Simulation summary

With RPBE//r²SCAN+rVV10, we obtain for the reaction Ga(CH3)3(g) + H* → Ga(CH3)2* + CH4(g) (exchange with a surface group; the two bonds swap partners) at a surface Ge atom on Ge(001)-(2×1)-H surface (A = 2.56 nm² per surface cell) (remark: not checked against measurements) an activation barrier (from the adsorbed state) of 0.92 eV, a transition-state energy (relative to the separated reactants) of 1.19 eV, a reverse barrier (from the adsorbed products) of 1.80 eV and an overall barrier (largest rise from any state to a later one, desorption included) of 1.19 eV. With r²SCAN, we obtain for Cu_i in m-hafnium(IV) oxide (q = +1) an on-site force constant of Cu (softest direction) of 2.5 eV/Å², an on-site force constant of Cu (intermediate direction) of 11.6 eV/Å² and an on-site force constant of Cu (stiffest direction) of 18.9 eV/Å². With rev-vdW-DF2, we obtain for the band of the antisymmetric Si-C stretch of CH3 bonded to Si (mixed with the motion of the slab's own bonds; rock of CH3 bonded to Si; 2 modes per cell) at the reacting site before the step O-SiMe3* + MoO2Cl2 → O-MoO2Cl* + SiMe3Cl (earlier: SiMe3(NMe2) binds at O-H and loses NMe2 as HNMe2) on α-cristobalite SiO2(101) surface with 4.9 single silanol groups per nm² (in-plane cell area of 1.6 nm²) (remark: such values missed their lab check in r2SCAN+rVV10; less sure, as it couples to atoms that were held) a harmonic wavenumber (intensity-weighted mean) of 671 cm-1. Calculations on the removal of one surface atom as NH3(g) on β-Si3N4(0001) surface with OH and NH densities of 6.0 and 6.0 per nm², after 2.7 HF per nm² were adsorbed (surface area of 1.50 nm² per cell) with HSE06//r²SCAN+rVV10 (remark: not checked against measurements; a rebuilt layer, which a real surface needn't reach; an upper bound; the starting surface has a lower form) yield a removal energy (at the easiest site found, with any ligands taken from the surface) of 0.41 eV. Calculations on one Bi adatom at the A step of Os(0001), the step with a square microfacet with PBEsol (remark: the same calculation in r2SCAN+rVV10 missed its lab check on metal adatoms) yield an adsorption energy at the step's foot, from the free atom (negative if bound) of -5.620 eV. Calculations on a suspended (110)-oriented film, 1.14 nm in thickness, of tungsten silicide in I4/mmm (5 atomic layers thick, top surface covered by an ordered hydrogen overlayer at 5.6 atoms nm⁻²) with r²SCAN (remark: not checked against measurements) yield an adsorption energy per H atom (against ½ H2, negative if bound, without zero-point energy) of -0.53 eV. Calculations on the reaction Si-O + HBr → Si-Br + H-O of one molecule with one Si-O bond in amorphous SiOCN network in which 11% of the atoms are hydrogen (simulation cell Si40O40N18C10H14) (at one typical 1.62 Å bond, attacked Si bonded to 3 O and 1 N, leaving O bonded to 2 Si at 120° to the bond, before the molecule arrives) with r²SCAN+rVV10 (remark: the glass is a bond-switching model) yield a Bader charge of the attacked Si of 3.21 e and a Bader charge of the leaving O of -1.64 e. Calculations on a shorted capacitor of wurtzite Al0.67Sc0.33N (0001) on Pt(111) and under Hf-ended HfN(111) (8 cation planes thick, ordered alloy with zigzag chains of the rarer cation, fcc Pt and rock-salt HfN strained to fit the film, abrupt single-domain model, polarized toward the top interface) with r²SCAN+rVV10 (remark: not checked against measurements) yield an out-of-plane zero-field polarization of the structure in the film's middle (counted from the layered hexagonal structure) of 97.3 μC/cm², an electric displacement field in the film's middle of 93.5 μC/cm², an out-of-plane strain in the film's middle (relative to the bulk at the same in-plane lattice) of -0.9 % and a mean out-of-plane polar cation-anion offset in the bulk of 0.50 Å. Calculations on the (N_O–Zn_Sn) defect complex in rutile tin(IV) oxide in P42/mnm (ground-state structure at each charge state q) with r²SCAN (remark: not checked against measurements) yield a transition level above valence band (+3/+2) of 0.71 eV, a pressure coefficient of the transition level's height above the valence band (+3/+2) of -12 meV/GPa and a pressure coefficient of the transition level's depth below the conduction band (+3/+2) of 65 meV/GPa. Calculations on As on Ga's site next to Cu on Ga's site in zinc-blende GaAs in F-43m (in its lowest form at each charge) with HSE06 yield a lowest principal value of the elastic dipole (positive if it expands the crystal) (charge +1, Fermi level at the valence band top) of -4.6 eV, a middle principal value of the elastic dipole (positive if it expands the crystal) (charge +1, Fermi level at the valence band top) of 1.3 eV and a highest principal value of the elastic dipole (positive if it expands the crystal) (charge +1, Fermi level at the valence band top) of 2.0 eV. Calculations on chd* → cyclo[CH2CHCHCHCHCH]* + H* on Ru(0001) with 5.9 Cl nm⁻² preadsorbed (1.02 nm² cell, chd: 1,3-cyclohexadiene) with rev-vdW-DF2 yield a C-H distance in the transition state (breaking bond) of 1.57 Å, a magnitude of the transition state's imaginary frequency (rigid slab) of 570 cm-1, a net Bader charge on the adsorbate in the transition state of -0.19 e and a zero-point correction to the forward barrier of -0.13 eV. Calculations on a surface Ag atom (bonded to 9 Ag, and to O of the adsorbate; level with the adsorbate-free surface's top heavy atom; one of 3 alike) beside the adsorbed product of the step H2O → OH* + H* (H2O dissociates at a bond to H) on uncovered (111) face of silver (coverage = 0.87/nm2) with RPBE ΔSCF on r²SCAN+rVV10 geometries (remark: the product may have lower forms) yield a core-level Ag 3d5/2 binding energy (from the Fermi level, calibrated to one measured line) of 367.94 eV and a core-level Ag 3d5/2 binding-energy shift (relative to the substrate's own line) of -0.38 eV.